crystal, system, method, remark, result
oxygen vacancy close to the interface between amorphous Al₂O₃ and (2̄01) β-Ga₂O₃, 1.0 Å into the amorphous Al2O3 from interface 2, HSE06, one site in one model; one charge is only metastable; a lower structure may be missing; this method missed its lab check, Fermi-level position of the +2/+1 charge-state crossover above the β-Ga₂O₃ VBM 5.06 eV; Fermi-level position of the +2/0 charge-state crossover above the β-Ga₂O₃ VBM 4.54 eV
interstitial H near the interface of amorphous SiO2 on β-Ga2O3(-201), "1.6 Å into the amorphous SiO2 from interface 2, bonded to 1 O at charge +1, bonded to 1 Ga at charge -1", TASK, "one site in one model; one charge is only metastable; the H stays a proton, with its electrons on the stack's own atoms; not converged with the cell's size; its depth differs with its charge; the same calculation in HSE06 missed its lab check", Fermi-level position of the +1/0 charge-state crossover above the β-Ga₂O₃ VBM 5.89 eV